Within HSE06 hybrid DFT, ScGeSbS₄ (space group R3m, No. 160) (remark: doubtful) is found to have an electron effective mass m* of 0.83 m₀.
Within HSE06 hybrid DFT, Hg₂Cd₃S₂Te₃ (space group Imm2, No. 44) is found to have an electron effective mass m* of 0.07 m₀.
Within TASK, Pb₃STeSe (space group C2/m, No. 12) (remark: doubtful) is found to have an electron effective mass m* of 0.20 m₀.
SnBeSeTe (space group P6₃mc, No. 186) was studied in r2SCAN+rVV10, where its electron effective mass m* equals 0.43 m₀.
Ba4Se3Te (space group Pmmm) was studied in DFT (PBEsol) (remark: doubtful), where its electron effective mass m* equals 0.39 m₀.
MgCdZnS3 (space group Cm) was studied in r2SCAN meta-GGA, where its electron effective mass m* equals 0.22 m₀.
ordered Hg₀.₂₅Zn₀.₇₅Te (space group Pmm2, No. 25) was studied in GLLB-SC, where its electron effective mass m* equals 0.06 m₀.
CdIn₂HfO₆ (space group R3, No. 146) was studied in r2SCAN meta-GGA, where its electron effective mass m* equals 0.28 m₀.
Within optPBE-vdW, PoTe3Cl4 (space group Cm) is found to have an electron effective mass m* of 0.22 m₀.
B5P3AsSb (space group R3m) was studied in DFT-LDA (remark: doubtful: the gap is so narrow that the bands may be inverted), where its electron effective mass m* equals 0.32 m₀.
Within DFT (PBEsol), Ca₅AsP₇ (space group Cm, No. 8) is found to have an electron effective mass m* of 0.46 m₀.
Within SOGGA, AgAlGeS₄ (space group I4̄, No. 82) (remark: doubtful) is found to have an electron effective mass m* of 0.35 m₀.
BaNbSbO₆ (space group Cm, No. 8) was studied in mBEEF (remark: doubtful), where its electron effective mass m* equals 4.45 m₀.
InScGaY₂N₅ (space group Cm, No. 8) was studied in r2SCAN meta-GGA, where its electron effective mass m* equals 0.34 m₀.
Y₃CuO₆ (space group P2/m, No. 10) was studied in AM05 (remark: doubtful), where its electron effective mass m* equals 1.76 m₀.
Within HSE06 hybrid DFT, KNS₃ (space group R3m, No. 160) is found to have an electron effective mass m* of 0.52 m₀.
Within r2SCAN meta-GGA, Na₂MgGeTe₄ (space group I4̄2m, No. 121) is found to have an electron effective mass m* of 0.31 m₀.
Within DFT-LDA, ordered Mg₀.₂Zn₀.₈O (space group I4̄, No. 82) is found to have an electron effective mass m* of 0.21 m₀.
Within SG4, AsSeCl (space group P3m1, No. 156) is found to have an electron effective mass m* of 0.28 m₀.
La₄S₂TeSeH₄ (space group C2/m, No. 12) was studied in mBEEF, where its electron effective mass m* equals 0.52 m₀.
Within TASK, Li₂ThGeSe₃S (space group Pm, No. 6) is found to have an electron effective mass m* of 0.92 m₀.
In₂Ga₂SbAs₃ (space group C2, No. 5) was studied in HSE06 hybrid DFT, where its electron effective mass m* equals 0.03 m₀.
Within MVS, Cu₂GaBS₄ (space group I4̄2m, No. 121) (remark: doubtful) is found to have an electron effective mass m* of 0.30 m₀.
Sr₃OS₂ (space group P3̄m1, No. 164) was studied in WC, where its electron effective mass m* equals 0.47 m₀.
Li2TaNbO6 (space group Amm2) was studied in revTPSS (remark: doubtful), where its electron effective mass m* equals 2.77 m₀.
Pb₄SSeTe₂ (space group R3̄m, No. 166) was studied in r2SCAN meta-GGA, where its electron effective mass m* equals 0.15 m₀.
Within vdW-DF-C09, Sr₂V₂O₇ (space group C2/m, No. 12) (remark: doubtful) is found to have an electron effective mass m* of 2.62 m₀.
Within GAM, K₂AgOBr (space group P4/mmm, No. 123) is found to have an electron effective mass m* of 0.33 m₀.
Pb₃S₂BrCl (space group Cm, No. 8) was studied in r2SCAN meta-GGA, where its electron effective mass m* equals 0.34 m₀.
Within r2SCAN meta-GGA, CuAlSnS4 (space group I-4) is found to have an electron effective mass m* of 0.31 m₀.
Within DFT-LDA, PbZn3S2Se2 (space group Pm) is found to have an electron effective mass m* of 0.44 m₀.
Ca₂AgInS₄ (space group Cm, No. 8) was studied in DFT (PBEsol), where its electron effective mass m* equals 0.22 m₀.